DFT results

crystal	case	theory	remark	result
*CH<sub>2</sub>CC → *CHCC + *H on the Si/Ti-terminated Ti<sub>5</sub>Si<sub>3</sub>(0001) facet	-	optB88-vdW//rev-vdW-DF2	the same calculation in rev-vdW-DF2 missed its lab check; the program warned about an electronic state	energy barrier for the surface reaction from the adsorbed initial state 0.97 eV
the reaction CHOH* → CH* + OH* on Al/Ru-terminated RuAl(110)	-	optB88-vdW//rev-vdW-DF2	the same calculation in rev-vdW-DF2 missed its lab check	energy barrier for the surface reaction from the adsorbed initial state 0.01 eV
reaction vtms* → Si(CH3)2(CHCH2)* + CH3* on Al/Cu-terminated θ-CuAl2(101)	vtms: vinyltrimethylsilane, SiC5H12	rev-vdW-DF2	this method missed its lab check	energy barrier for the surface reaction from the adsorbed initial state 1.44 eV; energy of the activated complex relative to the reactant in the gas phase 0.55 eV
reaction Mo((CH3)3CN)(N(CH3)2)* → Mo((CH3)3CN)* + N(CH3)2* on Mo/Si-terminated tetragonal MoSi2(110)	-	r²SCAN+rVV10//rev-vdW-DF2	the same calculation in rev-vdW-DF2 missed its lab check	energy barrier for the surface reaction from the adsorbed initial state 1.62 eV
reaction Al(C2H5)(Cp)* → Al(Cp)* + C2H5* on Al-terminated NiAl(100)	-	optB88-vdW//rev-vdW-DF2	the same calculation in rev-vdW-DF2 missed its lab check; an adsorbate's ring lies on the surface, and has nearly left its metal	energy barrier for the surface reaction from the adsorbed initial state 0.69 eV
reaction Rh(CH2CHCH2)(CO)2* → Rh(CH2CCH2)(CO)2* + H* on Si-terminated MnP-type RhSi(011) (axes b < a < c) precovered with 3.8 CH2CHCH2 per nm²	periodic surface cell of 1.58 square nanometres	optB88-vdW//rev-vdW-DF2	the same calculation in rev-vdW-DF2 missed its lab check on clean surfaces' barriers; the layer has a lower arrangement that the search missed; the surface itself rearranges; the barrier may be too low, as DFT didn't follow the whole path	energy barrier for the surface reaction from the adsorbed initial state 1.50 eV; difference in gas-referenced transition-state energy between the covered and clean surfaces (covered − clean) 0.79 eV
reaction MoCp2Cl* → MoCp2* + Cl* on Mo(110)	-	RPBE//rev-vdW-DF2	an adsorbate's ring lies on the surface, and has nearly left its metal	energy barrier for the surface reaction from the adsorbed initial state 0.05 eV
elementary step (CH<sub>3</sub>)<sub>3</sub>CNH<sub>2</sub>* → CH<sub>3</sub>C(CH<sub>2</sub>)(CH<sub>3</sub>)NH<sub>2</sub>* + H* on CO-covered Ru(0001) with 7.9 preadsorbed CO per nm²	periodic surface cell of 1.02 square nanometres	RPBE//rev-vdW-DF2	the reactant is unbound in this method, so this means little	energy barrier for the surface reaction from the adsorbed initial state 0.92 eV
surface reaction SiCl<sub>4</sub>* → SiCl<sub>3</sub>* + Cl* on NiSi (111), Ni/Si-terminated, carrying 1.9 EtCp per nm² beforehand	periodic surface cell of 1.54 square nanometres	optB88-vdW//rev-vdW-DF2	the same calculation in rev-vdW-DF2 missed its lab check on clean surfaces' barriers	energy barrier for the surface reaction from the adsorbed initial state 0.54 eV; energy of the activated complex relative to the reactant in the gas phase -0.08 eV
Ta(CH<sub>3</sub>)<sub>3</sub>Cl<sub>2</sub>* dissociation into Ta(CH<sub>3</sub>)<sub>3</sub>Cl* and Cl* on Si-terminated TaSi<sub>2</sub>(10-12) with 17.7 preadsorbed Ta atoms per nm²	periodic surface cell of 1.53 square nanometres	RPBE//rev-vdW-DF2	the surface itself rearranges; it may split as it lands; the layer has a lower arrangement that the search missed; the barrier may be far too high, as the path may not begin at the reactant's lowest pose	energy barrier for the surface reaction from the adsorbed initial state 0.79 eV
elementary step SiH<sub>3</sub>N(CH<sub>3</sub>)<sub>2</sub>* → SiH<sub>2</sub>N(CH<sub>3</sub>)<sub>2</sub>* + H* on NiSi<sub>2</sub>(111) (Si termination) with N(CH<sub>3</sub>)<sub>2</sub> pre-adsorbed at 3.5 per nm²	periodic surface cell of 1.15 square nanometres	RPBE//rev-vdW-DF2	the reactant is unbound in this method, so this means little	energy barrier for the surface reaction from the adsorbed initial state 1.33 eV
surface reaction cyclo[C(CH₃)(NCH₃)N(CH₃)SiH](a) → SiHC(CH₃)(NCH₃)₂(a) on the Co(0001) facet	-	optB88-vdW//rev-vdW-DF2	the same calculation in rev-vdW-DF2 missed its lab check; the barrier may be far too high, as the path may not begin at the reactant's lowest pose; only an estimate, as no saddle converged	energy barrier for the surface reaction from the adsorbed initial state 2.60 eV
reaction Ir(MeCp)(cod)* → Ir(cyclo[C(CH2)CHCHCHCH])(cod)* + H* on Ir(111) precovered with 5.6 CO per nm²	1.61 nm² cell, cod: 1,5-cyclooctadiene	rev-vdW-DF2	this method missed its lab check on clean surfaces' barriers	energy barrier for the surface reaction from the adsorbed initial state 0.72 eV; difference in gas-referenced transition-state energy between the covered and clean surfaces (covered − clean) 0.29 eV
elementary step CH<sub>2</sub>OH* → HCHO* + H* on D0₂₃-type ZrAl<sub>3</sub>(110) with Al termination	-	r²SCAN+rVV10//rev-vdW-DF2	the same calculation in rev-vdW-DF2 missed its lab check	energy barrier for the surface reaction from the adsorbed initial state 0.92 eV
reaction SiCl* → Cl* + Si* on Ru/Si-terminated CsCl-type RuSi(110) precovered with 6.2 P per nm²	periodic surface cell of 0.97 square nanometres	optB88-vdW//rev-vdW-DF2	the same calculation in rev-vdW-DF2 missed its lab check on clean surfaces' barriers; the barrier may be too high, as the path starts above the reactants' lowest state; the surface itself rearranges	energy barrier for the surface reaction from the adsorbed initial state 0.58 eV; difference in gas-referenced transition-state energy between the covered and clean surfaces (covered − clean) 0.19 eV
reaction cyclo[CCHCHCHCH]* → CHCHCHCHC* on Si-terminated HfSi(210) (axes b < c < a)	-	r²SCAN+rVV10//rev-vdW-DF2	the same calculation in rev-vdW-DF2 missed its lab check; a much lower path may exist	energy barrier for the surface reaction from the adsorbed initial state 1.92 eV